Relaxed structures from a DFT study of these cases:
- P on Si's site with added H near the interface of Si3N4 on Si(001)
- P on Si's site near the interface of Si3N4 on Si(001)

They can include metastable forms and reference structures, such as a clean host or a free molecule. Learned potentials proposed many of the starting structures, and made any amorphous part.

A periodic cell (H19N72PSi162, charge +1, net moment 1 μB), relaxed in r2SCAN:
254
Lattice="11.5491 0 0 0 11.5491 0 0.5542 0.4135 28.1478" pbc="T T T"
N 6.858 3.527 0.032
Si 6.566 8.946 0.041
N 11.407 5.011 0.095
N 6.574 10.636 0.139
H 0.082 5.99 0.232
N 4.033 3.924 0.468
N 4.162 0.22 0.583
Si 9.721 0.441 0.804
Si 9.925 4.543 0.971
Si 9.716 8.456 0.972
Si 2.474 3.451 1.138
Si 5.635 3.794 1.213
Si 2.552 11.52 1.24
Si 2.808 7.726 1.324
Si 5.651 11.41 1.416
Si 5.206 7.834 1.541
Si 9.962 2.361 2.228
Si 2.118 5.666 2.344
Si 9.761 6.38 2.381
Si 5.875 5.808 2.507
Si 9.623 10.188 2.498
Si 5.99 1.918 2.582
Si 2.156 9.633 2.582
Si 2.262 1.809 2.711
Si 5.709 9.67 2.935
Si 8.03 2.167 3.728
Si 0.178 6.055 3.699
Si 0.199 2.153 3.791
Si 7.864 6.051 3.77
Si 0.091 9.886 3.77
Si 3.958 5.775 3.888
Si 7.811 9.854 3.96
Si 4.141 1.938 4.054
Si 3.83 9.742 4.222
Si 0.171 4.117 5.118
Si 7.919 4.085 5.12
Si 0.155 7.929 5.148
Si 0.157 0.232 5.193
Si 7.885 0.28 5.227
Si 7.844 7.888 5.245
Si 4.035 3.933 5.306
Si 3.945 7.701 5.322
Si 3.994 0.128 5.494
Si 9.816 4.071 6.521
Si 9.802 0.196 6.593
Si 2.053 4.042 6.567
Si 6.01 4.038 6.56
Si 5.923 7.849 6.603
Si 2.011 7.861 6.613
Si 9.796 7.871 6.557
Si 2.001 0.216 6.684
Si 6.002 0.198 6.678
Si 9.8 2.16 7.916
Si 9.794 5.961 7.942
Si 9.799 9.794 7.942
Si 2.026 2.163 7.986
Si 5.963 2.153 7.977
Si 2.043 5.944 7.962
Si 5.954 5.936 7.958
Si 2.059 9.787 7.971
Si 5.963 9.774 7.968
Si 3.996 2.166 9.29
Si 7.896 2.159 9.309
Si 11.672 2.166 9.346
Si 3.999 5.973 9.284
Si 7.867 5.959 9.319
Si 11.694 5.952 9.337
Si 4.01 9.797 9.296
Si 7.88 9.778 9.324
Si 11.703 9.771 9.343
Si 4.004 0.202 10.594
Si 7.873 0.208 10.616
Si 11.702 0.197 10.626
Si 3.99 4.08 10.671
Si 7.865 4.06 10.713
Si 11.701 4.075 10.737
Si 11.712 7.848 10.732
Si 4.008 7.873 10.681
Si 7.859 7.863 10.704
Si 5.925 0.258 11.938
Si 2.09 0.227 11.954
Si 5.902 4.089 12.04
Si 9.787 11.693 11.974
Si 2.101 4.101 12.08
Si 9.782 4.068 12.091
Si 9.768 7.804 12.076
Si 2.109 7.861 12.094
Si 5.92 7.904 12.067
Si 2.143 2.129 13.345
Si 9.805 2.066 13.3
Si 9.744 9.766 13.335
Si 2.05 9.875 13.319
Si 5.93 9.923 13.31
Si 5.846 2.143 13.355
Si 9.781 5.939 13.549
Si 5.938 5.978 13.461
Si 2.142 5.966 13.557
Si 7.835 2.026 14.549
Si 11.755 2.025 14.623
Si 3.98 10.112 14.619
Si 11.668 9.729 14.67
Si 7.829 9.774 14.696
Si 3.968 2.265 14.851
Si 7.809 5.874 14.902
Si 11.737 5.92 14.914
Si 4.111 6.052 14.956
Si 4.132 8.256 15.938
Si 7.811 11.742 15.97
Si 11.529 11.661 15.969
Si 7.895 3.765 16.068
Si 11.745 3.838 16.084
Si 7.757 7.889 16.143
Si 3.857 0.35 16.234
Si 11.805 7.925 16.203
Si 4.109 4.109 16.414
H 9.63 9.771 17.137
Si 9.821 3.162 17.279
Si 9.733 8.28 17.31
Si 2.336 8.532 17.344
Si 9.671 0.685 17.358
Si 5.945 11.732 17.414
Si 5.888 8.55 17.469
P 1.703 11.581 17.466
Si 6.185 3.283 17.633
Si 2.026 3.844 17.555
H 2.467 2.52 18.047
N 2.033 10.091 18.181
N 6.026 10.155 18.191
N 6.242 1.595 18.447
N 2.749 7.355 18.541
N 0.983 0.893 18.589
N 5.632 7.371 18.717
H 6.379 6.687 18.805
N 9.794 4.008 18.854
H 11.574 7.215 18.949
H 6.754 10.119 18.918
N 6.649 4.353 18.964
N 1.315 4.666 18.969
Si 4.174 6.815 19.412
N 4.006 5.084 19.466
N 11.089 9.87 19.496
Si 9.867 11.125 19.519
Si 1.354 7.307 19.582
Si 9.804 8.674 19.62
Si 8.231 4.065 19.678
Si 11.335 4.212 19.722
Si 1.211 10.154 19.805
N 8.67 9.992 20.096
Si 0.569 1.173 20.201
Si 6.407 1.688 20.22
Si 5.365 4.29 20.209
Si 2.454 4.922 20.317
N 1.687 8.739 20.522
N 10.486 0.702 20.595
N 7.818 2.616 20.617
N 0.451 2.835 20.581
N 5.1 2.694 20.72
H 9.882 1.459 20.902
N 1.753 6.36 20.898
H 3.989 10.237 20.915
N 9.3 7.72 20.995
N 1.541 11.45 20.958
N 8.405 5.036 21.096
H 6.088 8.604 21.11
N 10.974 5.027 21.246
N 4.175 7.171 21.188
N 5.995 0.539 21.5
H 6.521 5.785 21.612
Si 2.608 7.762 21.55
Si 8.33 9.163 21.608
N 5.787 5.09 21.683
Si 9.624 6.119 21.686
N 3.09 4.358 21.832
N 6.608 9.174 21.777
N 3.995 10.37 21.928
Si 11.256 3.452 22.005
Si 8.291 3.583 22.002
Si 4.888 1.768 22.166
Si 4.29 5.699 22.223
Si 5.708 10.551 22.307
Si 2.655 11.435 22.303
N 3.182 1.544 22.391
N 9.781 2.781 22.389
H 11.601 8.778 22.507
Si 2.515 3.076 22.842
H 11.039 11.516 22.812
N 11.323 7.971 23.054
N 2.431 8.095 23.14
N 0.823 3.004 23.189
N 8.968 9.514 23.232
N 9.317 6.39 23.425
N 7.987 3.794 23.718
N 5.452 2.018 23.822
Si 9.831 8.065 23.832
N 10.906 11.489 23.826
N 8.231 0.927 23.858
Si 9.105 2.403 23.907
N 4.224 5.935 23.926
Si 1.12 7.424 23.934
N 2.133 10.825 23.892
N 6.063 10.809 24.017
N 1.367 5.778 24.079
Si 9.238 11.06 24.175
H 4.453 7.909 24.269
Si 6.598 0.869 24.45
N 3.077 3.51 24.384
Si 2.685 9.23 24.372
H 0.593 5.264 24.486
Si 8.399 5.313 24.479
Si 2.827 5.188 24.743
N 4.317 8.798 24.74
Si 11.986 2.728 24.824
Si 0.803 11.518 24.801
N 7.051 6.291 24.89
Si 5.504 5.624 25.022
N 10.28 2.497 25.072
Si 4.47 2.78 25.069
Si 5.573 9.758 25.303
N 1.411 8.402 25.354
N 1.284 1.475 25.544
N 10.104 8.378 25.563
N 5.242 4.122 25.794
N 11.952 4.074 25.888
N 8.816 10.824 25.859
N 9.118 4.872 26.017
N 6.588 1.002 26.198
Si 10.314 3.713 26.244
N 11.886 10.693 26.173
N 3.928 1.717 26.319
N 6.993 8.829 26.295
Si 11.668 9.012 26.277
Si 6.776 7.062 26.448
Si 8.829 9.213 26.356
N 2.816 5.327 26.486
N 4.774 10.566 26.548
N 5.203 6.501 26.579
Si 2.306 1.706 26.937
Si 5.045 0.628 27.004
H 4.049 10.031 27.006
Si 8.015 11.928 27.03
Si 1.417 4.563 27.148
Si 4.443 5.048 27.068
H 10.271 3.258 27.636
Si 8.584 5.074 27.679
N 7.795 6.575 27.7
Si 12.008 11.052 27.843
N 9.051 1.316 27.906
N 2.054 3.171 27.938
H 2.98 8.324 28.042
N 2.04 11.876 28.005
H 7.739 2.97 28.111
H 8.395 7.304 28.076
N 8.849 8.994 28.071
N 11.615 9.221 28.051

A periodic cell (H19N72PSi162, charge +2), relaxed in r2SCAN:
254
Lattice="11.5491 0 0 0 11.5491 0 0.5542 0.4135 28.1478" pbc="T T T"
N 6.852 3.529 0.028
N 11.395 5.027 0.087
Si 6.562 8.952 0.059
N 6.553 10.641 0.125
H 0.1 5.992 0.267
N 4.032 3.937 0.47
N 4.155 0.222 0.577
Si 9.711 0.457 0.806
Si 9.921 4.553 0.982
Si 9.715 8.464 0.983
Si 2.474 3.463 1.151
Si 5.636 3.799 1.219
Si 2.547 11.521 1.245
Si 2.807 7.728 1.328
Si 5.643 11.418 1.419
Si 5.202 7.833 1.55
Si 9.965 2.369 2.221
Si 2.118 5.667 2.345
Si 9.762 6.387 2.378
Si 5.88 5.809 2.511
Si 9.624 10.206 2.489
Si 5.988 1.92 2.582
Si 2.158 9.638 2.58
Si 2.263 1.809 2.71
Si 5.712 9.678 2.933
Si 8.032 2.167 3.726
Si 0.177 6.059 3.701
Si 0.196 2.152 3.791
Si 7.867 6.053 3.773
Si 0.093 9.887 3.769
Si 3.96 5.775 3.888
Si 7.818 9.851 3.957
Si 4.142 1.936 4.059
Si 3.834 9.736 4.223
Si 0.175 4.114 5.11
Si 7.922 4.084 5.117
Si 0.158 7.929 5.141
Si 0.158 0.228 5.193
Si 7.887 0.275 5.224
Si 7.846 7.889 5.242
Si 4.041 3.933 5.304
Si 3.944 7.701 5.32
Si 3.999 0.126 5.493
Si 9.82 4.066 6.516
Si 9.802 0.186 6.597
Si 2.055 4.038 6.561
Si 6.015 4.039 6.562
Si 5.925 7.842 6.601
Si 2.013 7.851 6.61
Si 9.801 7.864 6.553
Si 2.005 0.208 6.685
Si 6.007 0.192 6.682
Si 9.804 2.157 7.911
Si 9.801 5.954 7.937
Si 9.798 9.777 7.946
Si 2.031 2.16 7.98
Si 5.971 2.153 7.977
Si 2.045 5.938 7.957
Si 5.964 5.938 7.964
Si 2.059 9.774 7.968
Si 5.966 9.763 7.969
Si 3.999 2.162 9.286
Si 7.904 2.156 9.311
Si 11.678 2.159 9.341
Si 11.701 5.939 9.333
Si 4 5.965 9.281
Si 7.882 5.955 9.324
Si 4.011 9.783 9.295
Si 7.878 9.752 9.334
Si 11.708 9.754 9.343
Si 4.01 0.192 10.583
Si 7.885 0.194 10.6
Si 11.706 0.185 10.615
Si 3.99 4.076 10.671
Si 7.873 4.062 10.72
Si 11.703 4.067 10.734
Si 7.87 7.84 10.739
Si 11.716 7.828 10.735
Si 4.008 7.858 10.689
Si 2.095 0.212 11.941
Si 5.938 0.232 11.913
Si 5.899 4.083 12.039
Si 9.795 11.682 11.962
Si 2.1 4.093 12.08
Si 9.793 4.074 12.094
Si 2.107 7.842 12.104
Si 5.91 7.845 12.088
Si 9.796 7.809 12.108
Si 2.139 2.113 13.33
Si 5.866 2.123 13.317
Si 9.796 2.057 13.274
Si 2.062 9.867 13.313
Si 5.979 9.886 13.269
Si 9.796 9.784 13.367
Si 5.891 5.924 13.533
Si 2.134 5.943 13.58
Si 9.783 5.935 13.576
Si 7.838 2.028 14.528
Si 4.032 10.006 14.548
Si 11.739 2.039 14.591
Si 7.857 9.74 14.677
Si 11.723 9.785 14.731
Si 3.99 2.209 14.796
Si 7.803 5.86 14.914
Si 11.747 5.959 14.948
Si 4.036 5.96 15.064
Si 7.82 11.723 15.91
Si 4.141 8.221 15.964
Si 11.592 11.749 16.039
Si 4.006 0.266 16.104
Si 7.853 3.755 16.066
Si 11.651 3.83 16.058
Si 7.766 7.873 16.148
Si 11.817 7.976 16.249
Si 4.055 3.879 16.524
H 9.606 9.794 17.15
Si 9.636 0.695 17.32
Si 9.769 3.168 17.29
Si 9.727 8.303 17.317
P 1.969 11.694 17.336
Si 2.352 8.62 17.353
Si 6.017 11.697 17.421
Si 5.913 8.53 17.476
Si 1.848 3.599 17.583
Si 6.185 3.229 17.652
N 6.057 10.133 18.204
N 2.082 10.268 18.221
N 1.77 1.518 18.503
N 6.271 1.555 18.458
N 2.773 7.427 18.54
N 5.659 7.373 18.741
H 6.396 6.678 18.826
N 9.797 4.005 18.871
N 1.337 4.547 18.946
H 11.591 7.195 18.902
H 6.765 10.092 18.949
H 2.687 1.574 18.974
N 6.647 4.34 18.95
N 4.013 5.099 19.431
Si 4.189 6.833 19.415
N 11.114 9.894 19.441
Si 9.879 11.128 19.412
Si 1.361 7.341 19.545
Si 9.802 8.69 19.625
Si 8.22 4.074 19.685
Si 11.316 4.247 19.751
Si 1.213 10.151 19.805
N 8.723 10.049 20.123
Si 0.684 1.307 20.181
Si 6.416 1.682 20.229
Si 5.364 4.296 20.195
N 10.595 0.852 20.258
Si 2.481 4.915 20.288
H 9.974 1.636 20.449
N 1.674 8.75 20.521
N 7.824 2.618 20.612
N 0.507 2.91 20.627
N 5.089 2.692 20.686
N 1.745 6.35 20.827
N 1.57 11.521 20.841
H 4.012 10.278 20.872
N 9.291 7.744 20.989
N 8.402 5.043 21.096
H 6.113 8.643 21.062
N 4.163 7.171 21.183
N 10.964 5.057 21.258
N 5.991 0.552 21.5
Si 2.594 7.742 21.541
H 6.534 5.769 21.613
Si 8.34 9.194 21.623
N 5.781 5.094 21.663
Si 9.604 6.145 21.7
N 6.616 9.206 21.746
N 3.095 4.371 21.813
N 3.99 10.392 21.887
Si 11.256 3.488 22.046
Si 8.306 3.581 22.004
Si 4.89 1.787 22.166
Si 4.296 5.706 22.229
Si 5.706 10.563 22.31
Si 2.669 11.46 22.282
N 3.17 1.569 22.351
N 9.795 2.766 22.368
H 11.592 8.807 22.56
Si 2.516 3.104 22.847
H 11.037 11.516 22.813
N 11.308 7.963 23.046
N 2.408 8.09 23.119
N 0.83 3.024 23.201
N 8.971 9.525 23.234
N 9.304 6.401 23.426
N 8.003 3.795 23.706
N 8.228 0.933 23.849
N 5.444 2.027 23.813
N 2.106 10.832 23.83
N 10.898 11.501 23.821
Si 9.116 2.399 23.904
N 4.224 5.946 23.921
Si 1.106 7.423 23.939
Si 9.825 8.071 23.85
N 6.057 10.818 24.008
N 1.364 5.78 24.078
H 4.446 7.914 24.248
Si 9.23 11.07 24.189
Si 2.675 9.236 24.348
N 3.089 3.526 24.376
Si 6.595 0.876 24.452
H 0.608 5.272 24.535
Si 8.396 5.312 24.492
N 4.312 8.817 24.694
Si 11.995 2.74 24.839
Si 2.829 5.202 24.754
Si 0.8 11.535 24.797
N 7.05 6.294 24.885
Si 5.503 5.636 25.029
N 10.29 2.505 25.064
Si 4.472 2.791 25.079
N 1.404 8.423 25.334
Si 5.568 9.76 25.301
N 1.302 1.483 25.531
N 10.1 8.392 25.564
N 5.241 4.135 25.794
N 11.954 4.086 25.89
N 8.808 10.831 25.858
N 9.116 4.867 26.016
N 6.58 1.008 26.189
N 11.893 10.706 26.162
N 3.927 1.725 26.315
Si 10.315 3.712 26.253
N 6.985 8.836 26.282
Si 11.667 9.028 26.282
Si 6.776 7.073 26.45
Si 8.819 9.221 26.366
N 2.815 5.339 26.487
N 4.746 10.577 26.521
N 5.198 6.516 26.57
Si 2.309 1.714 26.949
Si 5.039 0.629 27.007
H 4.056 10.028 27.017
Si 8.004 11.938 27.038
Si 4.442 5.062 27.078
Si 1.415 4.574 27.16
H 10.289 3.243 27.635
Si 8.583 5.074 27.688
N 7.801 6.58 27.688
Si 12 11.072 27.843
N 9.043 1.329 27.896
N 2.057 3.182 27.936
H 2.983 8.328 28.044
N 11.605 9.239 28.043
N 2.038 11.882 28
H 7.743 2.974 28.123
H 8.388 7.308 28.085
N 8.842 9.002 28.073

A periodic cell (H19N72PSi162, charge +2), relaxed in r2SCAN:
254
Lattice="11.5491 0 0 0 11.5491 0 0.5542 0.4135 28.1478" pbc="T T T"
N 6.846 3.529 0.02
N 11.386 5.028 0.08
Si 6.56 8.953 0.059
N 6.547 10.641 0.119
H 0.094 5.991 0.264
N 4.028 3.936 0.464
N 4.155 0.223 0.573
Si 9.709 0.449 0.808
Si 9.918 4.552 0.985
Si 9.71 8.454 0.983
Si 2.471 3.465 1.151
Si 5.633 3.8 1.214
Si 2.55 11.522 1.249
Si 2.813 7.729 1.327
Si 5.644 11.42 1.416
Si 5.207 7.833 1.552
Si 9.969 2.365 2.219
Si 2.123 5.669 2.344
Si 9.764 6.384 2.381
Si 5.885 5.807 2.509
Si 9.627 10.199 2.487
Si 5.993 1.922 2.578
Si 2.166 9.638 2.582
Si 2.27 1.81 2.71
Si 5.719 9.681 2.931
Si 8.038 2.164 3.723
Si 0.185 6.059 3.7
Si 0.204 2.151 3.789
Si 7.871 6.049 3.774
Si 0.101 9.886 3.767
Si 3.967 5.774 3.887
Si 7.825 9.849 3.958
Si 4.151 1.935 4.058
Si 3.844 9.736 4.223
Si 0.191 4.113 5.107
Si 7.935 4.08 5.115
Si 0.172 7.929 5.14
Si 0.172 0.227 5.191
Si 7.9 0.274 5.223
Si 7.858 7.886 5.242
Si 4.056 3.932 5.302
Si 3.957 7.7 5.319
Si 4.013 0.125 5.493
Si 9.838 4.063 6.51
Si 9.818 0.185 6.594
Si 2.072 4.037 6.559
Si 6.031 4.037 6.56
Si 2.029 7.849 6.61
Si 5.939 7.84 6.6
Si 9.816 7.862 6.55
Si 2.021 0.207 6.684
Si 6.023 0.192 6.682
Si 9.826 2.157 7.907
Si 9.826 5.95 7.929
Si 9.82 9.775 7.941
Si 2.052 2.159 7.979
Si 5.993 2.153 7.976
Si 2.069 5.936 7.957
Si 5.986 5.936 7.961
Si 2.08 9.772 7.967
Si 5.987 9.761 7.968
Si 4.023 2.162 9.285
Si 7.929 2.158 9.308
Si 11.7 2.159 9.339
Si 11.724 5.936 9.329
Si 4.026 5.962 9.282
Si 7.91 5.951 9.313
Si 7.903 9.749 9.33
Si 4.034 9.781 9.294
Si 11.73 9.752 9.341
Si 4.038 0.192 10.581
Si 7.915 0.194 10.592
Si 11.733 0.184 10.611
Si 4.02 4.073 10.674
Si 7.901 4.066 10.716
Si 11.731 4.066 10.733
Si 7.911 7.831 10.727
Si 11.745 7.824 10.731
Si 4.041 7.857 10.688
Si 2.123 0.215 11.936
Si 5.973 0.231 11.905
Si 5.933 4.08 12.041
Si 9.822 11.684 11.957
Si 2.129 4.091 12.081
Si 9.821 4.08 12.092
Si 2.137 7.835 12.098
Si 5.96 7.834 12.073
Si 9.831 7.804 12.11
Si 6.044 9.874 13.245
Si 2.167 2.111 13.332
Si 5.9 2.116 13.317
Si 9.819 2.063 13.264
Si 2.105 9.863 13.297
Si 9.836 9.785 13.361
Si 5.924 5.927 13.53
Si 2.169 5.942 13.581
Si 9.828 5.934 13.587
Si 7.874 2.022 14.535
Si 4.098 9.979 14.498
Si 11.754 2.056 14.581
Si 7.906 9.752 14.684
Si 11.766 9.8 14.717
Si 4.026 2.207 14.792
Si 7.838 5.857 14.909
Si 11.796 5.948 14.969
Si 4.072 5.954 15.066
Si 7.897 11.729 15.944
Si 4.172 8.228 15.954
Si 4.081 11.767 16.034
Si 11.666 11.764 16.024
Si 7.881 3.753 16.067
Si 11.726 3.82 16.087
Si 7.794 7.873 16.14
Si 11.864 7.998 16.237
Si 4.059 3.891 16.518
H 9.633 9.798 17.17
Si 9.805 3.182 17.28
Si 9.765 8.303 17.29
P 2.083 11.753 17.254
Si 9.729 0.725 17.356
Si 2.389 8.683 17.353
Si 6.056 11.694 17.407
Si 5.939 8.533 17.47
Si 6.192 3.236 17.639
Si 1.914 3.421 17.612
N 2.013 1.637 18.208
N 6.075 10.133 18.199
N 2.1 10.358 18.236
N 6.274 1.556 18.456
N 2.807 7.459 18.519
N 5.686 7.38 18.745
H 6.413 6.672 18.815
H 11.618 7.204 18.846
H 2.752 1.602 18.919
N 9.793 4.001 18.871
H 6.795 10.084 18.933
N 6.657 4.334 18.955
N 1.359 4.409 18.99
N 4.024 5.116 19.426
Si 4.207 6.848 19.406
Si 1.381 7.366 19.497
N 11.075 9.927 19.478
Si 9.795 11.109 19.463
Si 9.79 8.662 19.597
Si 8.225 4.066 19.691
Si 11.311 4.185 19.746
Si 1.184 10.189 19.779
N 8.64 9.964 20.045
Si 6.403 1.687 20.221
Si 5.366 4.304 20.186
Si 2.485 4.921 20.26
N 1.675 8.78 20.479
N 7.816 2.617 20.638
N 10.263 0.687 20.65
Si 11.849 1.177 20.72
N 5.082 2.703 20.689
N 11.909 2.806 20.657
H 9.618 1.473 20.799
N 1.747 6.368 20.779
H 3.986 10.307 20.859
N 1.444 11.508 20.944
N 9.29 7.73 20.979
H 6.087 8.657 21.041
N 8.398 5.048 21.099
N 10.976 5.06 21.239
N 4.158 7.184 21.178
N 5.975 0.552 21.493
Si 2.584 7.76 21.511
H 6.509 5.795 21.608
Si 8.312 9.169 21.596
N 5.773 5.101 21.663
Si 9.606 6.143 21.693
N 6.589 9.196 21.747
N 3.07 4.382 21.803
N 3.967 10.404 21.876
Si 8.257 3.61 22.03
Si 11.216 3.542 22.078
Si 4.881 1.791 22.161
Si 4.281 5.714 22.219
Si 5.692 10.564 22.303
Si 2.666 11.464 22.323
N 3.158 1.571 22.351
N 9.759 2.835 22.421
H 11.579 8.767 22.496
Si 2.505 3.112 22.838
H 11.072 11.235 22.858
N 11.293 7.953 23.027
N 2.388 8.098 23.095
N 0.811 3.007 23.193
N 8.963 9.529 23.203
N 9.296 6.397 23.422
N 7.945 3.806 23.737
N 8.214 0.942 23.846
N 5.429 2.025 23.81
Si 9.813 8.075 23.836
N 10.897 11.47 23.829
Si 9.076 2.421 23.934
N 4.211 5.949 23.915
Si 1.093 7.419 23.918
N 2.105 10.829 23.854
N 6.043 10.816 24.002
N 1.351 5.774 24.069
H 4.443 7.911 24.233
Si 9.213 11.07 24.179
Si 2.665 9.221 24.345
Si 6.58 0.875 24.449
N 3.075 3.527 24.369
Si 8.379 5.324 24.5
H 0.6 5.281 24.554
Si 2.819 5.203 24.748
N 4.304 8.812 24.682
Si 11.978 2.734 24.842
Si 0.795 11.526 24.819
N 7.037 6.309 24.885
Si 5.491 5.642 25.024
N 10.273 2.494 25.077
Si 4.46 2.792 25.076
N 1.39 8.411 25.32
Si 5.557 9.758 25.298
N 1.288 1.48 25.536
N 10.091 8.398 25.55
N 5.228 4.139 25.786
N 8.793 10.831 25.847
N 11.943 4.083 25.886
N 9.111 4.874 26.017
N 6.571 1.009 26.185
N 11.9 10.694 26.181
N 3.917 1.726 26.312
Si 10.305 3.714 26.259
N 6.975 8.839 26.28
Si 11.661 9.018 26.283
Si 8.81 9.221 26.36
N 2.803 5.339 26.481
Si 6.761 7.078 26.452
N 4.732 10.578 26.512
N 5.184 6.519 26.567
Si 5.031 0.629 27.004
Si 2.302 1.713 26.955
H 4.052 10.027 27.02
Si 7.998 11.937 27.034
Si 4.432 5.063 27.074
Si 1.407 4.573 27.158
H 10.276 3.244 27.64
Si 8.577 5.078 27.691
N 7.791 6.581 27.686
N 9.046 1.32 27.889
N 2.049 3.182 27.936
Si 12.003 11.058 27.86
H 2.991 8.331 28.043
N 11.605 9.219 28.046
N 2.037 11.881 28.006
H 7.738 2.975 28.116
H 8.376 7.31 28.084
N 8.84 9.002 28.066
